Calculated properties

According to r²SCAN+rVV10, a single Cu adatom on Ru(0001) with Ti in a quarter of its top layer (remark: the added element's arrangement is assumed) has a distance to the nearest Ru atom (at its lowest site) of 2.50 Å, a height above the clean surface's outermost atom (at its lowest site) of 1.81 Å, a Bader charge (at its lowest site) of -0.01 e and a magnitude of its Hirshfeld spin moment (at its lowest site) of 0.00 μB.